DFT results

WSTe in P-6m2, +1.2% biaxial strain in the (0001) plane
functional: PBE+D3(BJ)
strain perpendicular to the (0001) plane: -0.428 %